Calculated properties

With r2SCAN+rVV10, we obtain for (NO)(PF6) (P1) an E_form of -2.15 eV per atom.
With DFT-r2SCAN, we obtain for tetragonal Nb5Cu2Si (I4/mcm) an E_form of -0.18 eV per atom.
Experimentally, NaH (Fm-3m) has a formation enthalpy of -0.29163 eV/atom (298.15 K). With DFT-r2SCAN, we obtain for NaH (P63/mmc) an E_form of -0.23 eV per atom.
Calculations on monoclinic MgNb6O16 (Cm) with DFT-PBEsol yield an E_form of -2.70 eV per atom.
With DFT-r2SCAN, we obtain for tetragonal HoCo2B2 (I4/mmm) an E_form of -0.55 eV per atom.
As measured, PtHg2 (P4/mmm) has a formation enthalpy of -5.5 kcal/mol. With DFT-PBEsol, we obtain for tetragonal PtHg2 (P4/mmm) an E_form of -0.11 eV per atom.
With r2SCAN+rVV10, we obtain for orthorhombic ZnSnSe3 (P222_1) an E_form of -0.56 eV per atom.
Calculations on tetragonal FeB2O4 (I-42d) with r2SCAN+U yield an E_form of -2.35 eV per atom.
Calculations on tetragonal BeAs (I4/mmm) with DFT-r2SCAN yield an E_form of -0.08 eV per atom.
Calculations on AgCu2TaTe4 (P-42m) with DFT-r2SCAN yield an E_form of -0.31 eV per atom.
Calculations on triclinic Na10CaPdSc4In2O16 (P-1) with r2SCAN+rVV10 yield an E_form of -2.43 eV per atom.
Calculations on Hg2Nb2O7 (Fd-3m) with DFT-r2SCAN yield an E_form of -2.00 eV per atom.
Calculations on Cd2Ge2AsP3 (P2221) with DFT-r2SCAN yield an E_form of -0.16 eV per atom.
Calculations on orthorhombic K2CuAuS4 (Amm2) with DFT-r2SCAN yield an E_form of -0.67 eV per atom.
Calculations on trigonal WAs2Te2 (P3m1) with r2SCAN+rVV10 yield an E_form of -0.03 eV per atom.
Calculations on As4S3 (R3) with r2SCAN+rVV10 yield an E_form of -0.09 eV per atom.